Computed values

[r2SCAN] Mo₂Ta₂C₃ in No. 12: lowest zone-centre optic mode frequency (negative when imaginary) = 124.0 cm-1
[optB88-vdW] 1T-PtS2 in P-3m1, +1.5% biaxial strain in the (10-10) plane: lowest zone-centre optic mode frequency (negative when imaginary) = 280.5 cm-1
[r2SCAN] CrC in Fm-3m, +1.6% biaxial strain in the (110) plane: lowest zone-centre optic mode frequency (negative when imaginary) = 382.1 cm-1
[r2SCAN] CdZn4STe4 in I-4, on the lattice of MgZn4STe4: lowest zone-centre optic mode frequency (negative when imaginary) = 58.11 cm-1, average high-frequency dielectric constant = 7.499, static refractive index n(0) averaged over directions = 2.738
[HSE06] Co2MnAl in P4/mmm (remark: doubtful): lowest zone-centre optic mode frequency (negative when imaginary) = 120.3 cm-1
[PET-OMat-S (machine-learned potential)] ordered Cs₂S₀.₅Se₀.₅ in No. 123: lowest zone-centre optic mode frequency (negative when imaginary) = 33.28 cm-1
[vdW-DF-cx] SrLaPt₂P₂ in No. 164: lowest zone-centre optic mode frequency (negative when imaginary) = 71.63 cm-1
[PET-OMat-S (machine-learned potential)] MgZrZn6 in P4/mmm: lowest zone-centre optic mode frequency (negative when imaginary) = 81.77 cm-1